DFT results

- gas-phase reaction Zn(CH2tBu)Cl → ZnCl + CH2tBu: PBE0-D3(BJ) (remark: the same calculation in ωB97M-V missed its lab check) bond dissociation enthalpy at 298 K 288.9 kJ/mol, reaction entropy at 298 K and 1 bar 178 J/(mol K)
- gas-phase reaction VCl3(OEt) → VCl3 + OEt: CCSD(T)//PBE0-D3(BJ) (remark: not checked against measurements; the program warned about an electronic state) bond dissociation enthalpy at 298 K 354.4 kJ/mol
- gas-phase reaction CoCl2(PH3) → CoCl2 + PH3: PBE0-D3(BJ) (remark: this method missed its lab check) bond dissociation enthalpy at 298 K 68.6 kJ/mol, reaction entropy at 298 K and 1 bar 109 J/(mol K)
- gas-phase reaction V(iPr)Cl3 → VCl3 + iPr: r2SCAN-D4//PBE0-D3(BJ) bond dissociation enthalpy at 298 K 172.0 kJ/mol
- gas-phase reaction SnMe(OH)3 → Sn(OH)3 + Me: PBE0-D3(BJ) bond dissociation enthalpy at 298 K 278.5 kJ/mol, reaction entropy at 298 K and 1 bar 163 J/(mol K)
- gas-phase reaction Cu(acac)(NH3) → Cu(acac) + NH3, acac: acetylacetonato: ωB97M(2)//PBE0-D3(BJ) (remark: this method missed its lab check) bond dissociation enthalpy at 298 K 122.9 kJ/mol
- gas-phase reaction Ti(NHMe)(NMe2)3 → Ti(NMe2)3 + NHMe: ωB97M-V//PBE0-D3(BJ) (remark: not checked against measurements; unsure, as CCSD(T) disagrees) bond dissociation enthalpy at 298 K 336.1 kJ/mol, Gibbs energy of reaction at 298 K and 1 bar 286 kJ/mol, Gibbs energy of reaction at 500 K and 1 bar 250 kJ/mol, Gibbs energy of reaction at 700 K and 1 bar 215 kJ/mol
- gas-phase reaction InCl2(OSiH3) → InCl(OSiH3) + Cl: ωB97M-V//PBE0-D3(BJ) (remark: not checked against measurements) bond dissociation enthalpy at 298 K 363.9 kJ/mol, Gibbs energy of reaction at 298 K and 1 bar 324 kJ/mol, Gibbs energy of reaction at 500 K and 1 bar 295 kJ/mol, Gibbs energy of reaction at 700 K and 1 bar 267 kJ/mol